Simulation summary

The Cl_S defect in strontium disulfide (C2/c, no. 15) (1 in 16) was studied in r2SCAN (remark: doubtful), where its net μ_spin per cell equals 0.333 μ_B and its maximum local spin moment equals 0.115 μ_B.
The neutral V_Ba defect (site 2 of 2) in barium indate (C2/c, no. 15) (36-atom cell) was studied in PBEsol+D3, where its net μ_spin per cell equals 1.958 μ_B and its maximum local spin moment equals 0.741 μ_B.
The neutral V_Nb defect in Sr2LaNbN4 (Pmn21, no. 31) (32-atom cell) was studied in mBEEF, where its net μ_spin per cell equals 5 μ_B.
Within LDA, the P_C defect (next to 1 H) in ZnC4H2O4 (C2/c, no. 15) (6.25% P) is found to have a net μ_spin per cell of 1 μ_B and a maximum local spin moment of 0.438 μ_B.
The neutral V_Ga defect (site 2 of 2) in GaAl2P3 (P3m1, no. 156) (48-atom cell) was studied in PBEsol+SOC (remark: doubtful: the moment doesn't fit the electron count, so bands are partly filled on this k-mesh), where its net μ_spin per cell equals 1.224 μ_B, its maximum local spin moment equals 0.235 μ_B and its largest magnitude of the atomic orbital moment μL equals 0.000 μ_B.
The Fe_Ga defect (site 3 of 3) in Ga3Al4N7 (Cm, no. 8) (1 in 6) was studied in TASK, where its net μ_spin per cell equals 5 μ_B and its maximum local spin moment equals 4.013 μ_B.
Within r2SCAN+rVV10, the Ge_Al defect (site 2 of 2) in Ga4Al2BP7 (R3m, no. 160) (1 in 6) (remark: doubtful: the moment doesn't fit the electron count, so bands are partly filled on this k-mesh) is found to have a net μ_spin per cell of 0.500 μ_B and a maximum local spin moment of 0.070 μ_B.
Within HSE06, the Ni_Be defect in wurtzite beryllia (P63mc, no. 186) (1 in 36) is found to have a net μ_spin per cell of 2 μ_B and a maximum local spin moment of 1.680 μ_B.